First-principles data

Q: What does r2SCAN+rVV10 give for the 197Au Mössbauer spectrum of MnAuTe4 (C2/m, #12)?
A: The Au Mössbauer ΔEQ is -2.39 mm/s, the EFG tensor eigenvalue Vzz for Au is -22.4 ×10²¹ V/m² and the quadrupole asymmetry parameter for gold is 0.15.

Q: What does r2SCAN + spin-orbit coupling give for Mn2Co4GaSi (R-3m)?
A: The orbital moment of Mn for c-axis magnetisation is 0.016 μ_B and the orbital moment per Mn atom (M ∥ a) is 0.016 μ_B.